1. TeAs2 (P-3m1), uniaxially strained by +0.75% along [1-100]: rev-vdW-DF2 ΔE vs. the undeformed cell 0.270 meV atom⁻¹, σ_uniaxial (tensile > 0) 0.502 GPa
2. X2-scandium monosilicate, +0.75% equibiaxial strain in (001): PET-MAD-S 1.6+D3(BJ) (machine-learned potential) ΔE vs. the undeformed cell 1.012 meV atom⁻¹, ⟨σ_∥⟩ (tension positive) 1.822 GPa
3. AgSnSb (P3m1), +1% equibiaxial strain in (0001): PET-OMAD-S (machine-learned potential) ΔE vs. the undeformed cell 0.190 meV atom⁻¹, ⟨σ_∥⟩ (tension positive) 0.119 GPa
4. Ti4O5 (I4/m), +2% biaxial strain in the (001) plane, other dimensions held: SevenNet-0 (machine-learned potential) ΔE vs. the undeformed cell 9.525 meV atom⁻¹, ⟨σ_∥⟩ (tension positive) 7.075 GPa
5. CIF3 (Cmc21), -0.75% biaxial strain in the (010) plane: SevenNet-0+D3(BJ) (machine-learned potential) ΔE vs. the undeformed cell 0.101 meV atom⁻¹, ⟨σ_∥⟩ (tension positive) -0.109 GPa
6. thallous oxide (Tl2O) (R-3m), uniaxially strained by +1.5% along [11-20], zero transverse strain: DFT (LDA) ΔE vs. the undeformed cell 0.891 meV atom⁻¹, σ_uniaxial (tensile > 0) 0.868 GPa
7. W2Co3Ag3 (Amm2), +0.75% shear strain between [100] and [001]: PET-OMat-S (machine-learned potential) ΔE vs. the undeformed cell 0.125 meV atom⁻¹, shear stress τ 0.345 GPa
8. NbW7 (P4/mmm), +1.2% uniaxial strain along [110]: SevenNet-0 (machine-learned potential) ΔE vs. the undeformed cell 0.912 meV atom⁻¹, σ_uniaxial (tensile > 0) 1.475 GPa
9. PbGe3Si14C2 (Pm), +2% equibiaxial strain in (100): DFT-PBEsol ΔE vs. the undeformed cell 9.197 meV atom⁻¹, ⟨σ_∥⟩ (tension positive) 3.802 GPa
10. Zr2Sn3Se10 (C2/m), uniaxially strained by -1.6% along [010]: rev-vdW-DF2 ΔE vs. the undeformed cell 2.106 meV atom⁻¹, σ_uniaxial (tensile > 0) -1.597 GPa
11. V5Pd (C2/m), -2.25% equibiaxial strain in (001): DFT-r2SCAN (remark: doubtful) ΔE vs. the undeformed cell 13.91 meV atom⁻¹
12. BaTa2As2O11 (R-3m), [1-100], [11-20] shear strain component = +3%: DFT-r2SCAN ΔE vs. the undeformed cell 2.590 meV atom⁻¹, shear stress τ 1.711 GPa